{"compound": "wurtzite Al0.67Sc0.33N(0001) sandwiched between short-circuited Zr(0001) electrodes", "system": "8 cation planes thick, ordered alloy with zigzag chains of the rarer cation, hcp Zr strained to fit the film, single domain", "method": "PBEsol with a finer k-mesh on r2SCAN+rVV10 geometries", "remark": "the same calculation in HSE06 missed its lab check; an interface reacted; a band edge may be pinned at the Fermi level", "conduction-band offset from the electrode Fermi level (P away from the interface) [eV]": 0.17, "n-type SBH (polarization into the interface) [eV]": 0.24, "p-type SBH (polarization away from the interface) [eV]": 2.58, "hole Schottky barrier height with polarization pointing toward the interface [eV]": 2.51}
{"compound": "wurtzite AlN(0001) film sandwiched between Al-terminated CoAl(001) electrodes under short-circuit conditions", "system": "8 cation planes thick, CsCl-type CoAl strained to fit the film, abrupt single-domain model", "method": "PBEsol with a finer k-mesh on r2SCAN+rVV10 geometries", "remark": "the same calculation in HSE06 missed its lab check", "conduction-band offset from the electrode Fermi level (P away from the interface) [eV]": 1.40, "n-type SBH (polarization into the interface) [eV]": 2.40, "p-type SBH (polarization away from the interface) [eV]": 2.85, "hole Schottky barrier height with polarization pointing toward the interface [eV]": 1.85}